Simulation summary

SCAN gives Fe$_{12}$CoNiPt$_2$ [I4/mmm] a density of states within about 0.4 eV of the Fermi level of 0.599 states/eV per atom, a spin polarisation near the Fermi level of -55.81 % and a largest spin moment on one atom of 2.998 μB.
HSE06 predicts that Cu substituting for Al (site 1 of 2) in D022 TiAl3 [I4/mmm] (1 in 27) has a density of states within about 0.4 eV of the Fermi level of 0.392 states/eV per atom.
HSE06 predicts that ScTi$_2$Ir$_9$ [P4/mmm] has a density of states within about 0.4 eV of the Fermi level of 0.658 states/eV per atom.
PBEsol gives Ti$_3$AlC [R$\bar{3}$m] a density of states within about 0.4 eV of the Fermi level of 0.667 states/eV per atom.
LDA predicts that Ti$_4$GaGeN$_2$ [P$\bar{6}$m2] has a density of states within about 0.4 eV of the Fermi level of 0.498 states/eV per atom.
HSE06 predicts that a Zr-for-Ta substitution (Zr$_\text{Ta}$) in TaIrSi [Pnma] (substituted fraction x = 1/8) has a density of states within about 0.4 eV of the Fermi level of 0.222 states/eV per atom.
HSE06 gives MgNi2Sb [Fm-3m] a density of states within about 0.4 eV of the Fermi level of 0.309 states/eV per atom.
HSE06 gives a neutral Sc vacancy (V$_\text{Sc}$) (next to 1 As and 5 S) in Sc$_4$AsS$_3$ [I4/mmm] (32-atom supercell) a density of states within about 0.4 eV of the Fermi level of 0.336 states/eV per atom.
GFN1-xTB (tight binding) gives NbMo2Se6 [Cm] a density of states within about 0.4 eV of the Fermi level of 0.601 states/eV per atom.
PBEsol gives a neutral Y antisite on the Nb site (Y$_\text{Nb}$) in YNbAsO [P4/nmm] (32-atom supercell) a density of states within about 0.4 eV of the Fermi level of 0.429 states/eV per atom.
PBEsol gives a neutral Si vacancy (site 2 of 3) in Sr2Pt3AuSi4 [P-4m2] (40-atom cell) a density of states within about 0.4 eV of the Fermi level of 0.466 states/eV per atom.
r2SCAN+SOC predicts that Sc$_3$RuAl$_2$ [P4/mmm] has a density of states within about 0.4 eV of the Fermi level of 0.358 states/eV per atom.
HSE03 predicts that an Ag-for-Ir substitution (Ag$_\text{Ir}$) in IrPd$_3$Al$_4$ [R3] (substituted fraction x = 1/4) has a density of states within about 0.4 eV of the Fermi level of 0.296 states/eV per atom.
r2SCAN gives a Bi-for-Sn substitution (Bi$_\text{Sn}$) in AgSn$_2$Sb [R$\bar{3}$m] (substituted fraction x = 1/14) a density of states within about 0.4 eV of the Fermi level of 0.421 states/eV per atom.
PBEsol predicts that a neutral Ga antisite on the As site (Ga$_\text{As}$) (site 1 of 3) in Ga$_7$AlN$_5$As$_3$ [Cm] (32-atom supercell) (remark: doubtful: it relaxed to a cell whose proportions differ from the given one's by over 8%) has a density of states within about 0.4 eV of the Fermi level of 0.108 states/eV per atom.
PBEsol gives Ti substituting for Zr in Mg3Zr2 [R-3m] (1 in 14) a density of states within about 0.4 eV of the Fermi level of 0.804 states/eV per atom.
rVV10 predicts that an In-for-Zr substitution (In$_\text{Zr}$) in Zr$_2$TiSe$_6$ [P$\bar{3}$m1] (substituted fraction x = 1/8) has a density of states within about 0.4 eV of the Fermi level of 0.306 states/eV per atom.
r2SCAN+SOC predicts that a Pb-for-In substitution (Pb$_\text{In}$) in LaZnIn [P6$_3$mc] (substituted fraction x = 1/8) has a density of states within about 0.4 eV of the Fermi level of 0.395 states/eV per atom.
PBEsol predicts that Ba3LaO4 [C2/m] has a density of states within about 0.4 eV of the Fermi level of 0.231 states/eV per atom.
r2SCAN+SOC predicts that La3Pt2Pd2Ge4 [Immm] has a density of states within about 0.4 eV of the Fermi level of 0.610 states/eV per atom.
HLE17 predicts that a neutral In vacancy in Zr6AgIn [Pm-3] (32-atom cell) has a density of states within about 0.4 eV of the Fermi level of 1.217 states/eV per atom.
PBEsol predicts that La$_4$PdPt$_3$Si$_4$ [C2] has a density of states within about 0.4 eV of the Fermi level of 0.675 states/eV per atom and an energy of mixing from LaPdSi and LaPtSi in the I41md structure of -1.520 meV/atom.
HSE06 predicts that a neutral Ga antisite on the Sb site (Ga$_\text{Sb}$) in GaBAsSb [Pmm2] (32-atom supercell) has a density of states within about 0.4 eV of the Fermi level of 0.043 states/eV per atom.
OFR2 predicts that a Ga-for-Hf substitution (Ga$_\text{Hf}$) in dihafnium silicide [I4/mcm] (substituted fraction x = 1/16) has a density of states within about 0.4 eV of the Fermi level of 0.511 states/eV per atom.
HSE06 gives a neutral N vacancy (V$_\text{N}$) in Ti$_3$ZnCN [P$\bar{3}$m1] (48-atom supercell) a density of states within about 0.4 eV of the Fermi level of 0.353 states/eV per atom.
HSE06 gives In substituting for Al in Co2AlSi2 [P-3m1] (1 in 9) a density of states within about 0.4 eV of the Fermi level of 0.237 states/eV per atom.
r2SCAN predicts that a Ti-for-Mn substitution (Ti$_\text{Mn}$) (12-fold site) in Mn$_{23}$C$_6$ [Fm$\bar{3}$m] (substituted fraction x = 1/23) (remark: doubtful) has a density of states within about 0.4 eV of the Fermi level of 0.760 states/eV per atom, a spin polarisation near the Fermi level of 12.90 %, a net spin moment of the cell of 29.21 μB and a largest spin moment on one atom of 3.481 μB.
HSE06 gives Pt$_2$Cu$_2$Al [R$\bar{3}$m] a density of states within about 0.4 eV of the Fermi level of 0.425 states/eV per atom.
r2SCAN+SOC gives a Br-for-S substitution (Br$_\text{S}$) in Ti$_2$InS [R$\bar{3}$m] (25% Br doping) a density of states within about 0.4 eV of the Fermi level of 0.828 states/eV per atom.
PBEsol predicts that LuSc$_5$Ru$_4$Al$_2$ [I4/mmm] has a density of states within about 0.4 eV of the Fermi level of 0.500 states/eV per atom and an energy of mixing from Sc3Ru2Al and Lu3Ru2Al in the P4/mmm structure of -1.311 meV/atom.
r2SCAN gives CoPdZrSi$_2$ [F222] a density of states within about 0.4 eV of the Fermi level of 0.597 states/eV per atom, a shear modulus (Hill average) of 90.48 GPa, a Young's modulus (Hill average) of 233.4 GPa, an energy of mixing from Co2ZrSi2 and Pd2ZrSi2 in the I4/mmm structure of 72.55 meV/atom, a Poisson's ratio (Hill average) of 0.290 and a longitudinal speed of sound in a polycrystal of 6.534 km/s.
SG4 predicts that a neutral Ba vacancy (V$_\text{Ba}$) (7-fold site) in Ba$_3$MgAg$_3$ [P$\bar{1}$] (28-atom supercell) has a density of states within about 0.4 eV of the Fermi level of 0.687 states/eV per atom.